Simulation summary

* Ru<sub>3</sub>Ni (Cmmm), with the lattice vectors of Fe<sub>3</sub>Ni: PBEsol+DMFT maximum dynamically screened moment of a d shell in the paramagnetic state 0.216 μB, largest equal-time local magnetic moment of any d shell 1.563 μB, mass enhancement m*/m 1.335
* CoRu<sub>2</sub>Cu (P4/mmm): PBEsol+DMFT maximum dynamically screened moment of a d shell in the paramagnetic state 0.461 μB, largest equal-time local magnetic moment of any d shell 1.585 μB, mass enhancement m*/m 1.500
* Mn<sub>2</sub>Al<sub>3</sub>Ga<sub>3</sub> (P2/m): PBEsol+DMFT maximum dynamically screened moment of a d shell in the paramagnetic state 1.800 μB, largest equal-time local magnetic moment of any d shell 2.475 μB
* Nd<sub>2</sub>MnReSn<sub>2</sub> (P-4m2): PBEsol+DMFT maximum dynamically screened moment of a d shell in the paramagnetic state 3.162 μB, largest equal-time local magnetic moment of any d shell 3.390 μB